Simulation summary

According to HSE06 on r2SCAN geometries, a Zn atom (bonded to 4 O; 3.60 Å from the defect) at an O vacancy holding one H (charge -1; as H on metal; the missing O was bonded to 1 Ga and 3 Zn; nearest metals Zn at 1.5 Å, Zn at 1.6 Å, Zn at 1.8 Å, Zn at 2.0 Å and Zn at 3.3 Å) in non-crystalline Ga-Zn oxide of metal composition Ga:Zn = 1:2 (remark: such values missed their lab check; a learned potential made the glass; metals trap two of the electrons, and in HSE06 such forms are almost never as stable as charge +1) has a zinc-67 quadrupolar coupling C_Q of -22.9 MHz.
At the LAK on r2SCAN geometries level, a Zn atom (bonded to 5 O; 3.51 Å from the defect) at an O vacancy holding one H (charge -1; as H on metal; the missing O was bonded to 1 In, 1 Ga and 2 Zn; nearest metals Ga at 1.9 Å, Zn at 2.0 Å, Zn at 2.3 Å, In at 2.9 Å and Zn at 3.5 Å) in amorphous 1:3:6 indium-gallium-zinc oxide (remark: such values missed their lab check; a learned potential made the glass; it may ionize in a larger cell; metals trap two of the electrons, and in HSE06 such forms are almost never as stable as charge +1) shows a zinc-67 quadrupolar coupling C_Q of -17.8 MHz.
According to LAK on r2SCAN geometries, a Zn atom (bonded to 4 O at 1.90 to 2.03 Å) in amorphous In-Zn oxide (In:Zn = 1:1) (defect-free, quenched sample 2) (remark: such values missed their lab check; a learned potential made the glass) has a zinc-67 quadrupolar coupling C_Q of 14.9 MHz.
At the r²SCAN level, a Zn atom (bonded to 4 O; 1.86 Å from the defect) at an O vacancy (charge +2; the missing O was bonded to 2 In and 2 Zn; nearest metals Zn at 1.9 Å, In at 2.2 Å, In at 2.3 Å, Zn at 2.5 Å and In at 3.6 Å) in amorphous 3:1:2 indium-gallium-zinc oxide (remark: such values missed their lab check; a learned potential made the glass) shows a zinc-67 quadrupolar coupling C_Q of 32.9 MHz and a quadrupolar asymmetry parameter ηQ of 0.69.
According to HSE06 on r2SCAN geometries, a Zn atom (bonded to 4 O; 3.44 Å from the defect) at an O vacancy holding two H (charge +2; as one H on metal and a hydroxyl; the missing O was bonded to 2 In and 2 Zn; nearest metals Zn at 1.9 Å, In at 2.0 Å, In at 2.3 Å, Zn at 3.0 Å and Zn at 3.5 Å) in non-crystalline In-Zn oxide of metal composition In:Zn = 1:2 (remark: such values missed their lab check; a learned potential made the glass; the sign means little, as η is near 1) has a zinc-67 quadrupolar coupling C_Q of -7.5 MHz.
At the LAK on r2SCAN geometries level, a Zn atom (bonded to 4 O at 1.92 to 2.15 Å) in low-density a-InGaZnO4 model with ρ = 4.75 g·cm⁻³ (defect-free quenched configuration #7) (remark: such values missed their lab check; a learned potential made the glass) shows a zinc-67 quadrupolar coupling C_Q of 27.4 MHz.
According to r²SCAN, a Zn atom (bonded to 4 O; 2.52 Å from the defect) at interstitial H (charge +1; as a hydroxyl; nearest metals Zn at 2.5 Å, In at 2.6 Å, In at 2.9 Å, In at 3.1 Å and Ga at 3.2 Å) in amorphous In-Ga-Zn oxide (In:Ga:Zn = 4:2:3) (remark: such values missed their lab check; a learned potential made the glass) has a zinc-67 quadrupolar coupling C_Q of -20.0 MHz and a quadrupolar asymmetry parameter ηQ of 0.81.
At the HSE06 on r2SCAN geometries level, a Zn atom (bonded to 5 O; to 4 O without the defect; 3.23 Å from the defect) at an O vacancy (charge +2; the missing O was bonded to 3 In; nearest metals In at 2.1 Å, In at 2.3 Å, In at 2.9 Å, Zn at 2.9 Å and Zn at 3.1 Å) in non-crystalline In-Zn oxide of metal composition In:Zn = 1:5 (remark: such values missed their lab check; a learned potential made the glass; includes a lasting rearrangement of the glass) shows a zinc-67 quadrupolar coupling C_Q of 10.7 MHz.